formula	system	method	remark	In 1s binding energy shift in the initial-state approximation, relative to the In mean in the pristine film [eV]	initial-state In 1s core-level shift (CLS) from the same atom's binding energy in the pristine structure [eV]
amorphous InGaZnO4	In atom (bonded to 5 O; 3.05 Å from the defect) at interstitial H (charge -1; as H on metal; nearest metals Zn at 1.7 Å, In at 1.9 Å, Zn at 2.4 Å, In at 3.1 Å and Ga at 3.5 Å)	r²SCAN	not checked against measurements; a learned potential made the glass; usually not the lowest form at this charge; without the cell's charged background, about 0.2 eV higher per unit of positive charge; with the core hole its sign may differ	-0.34	-0.01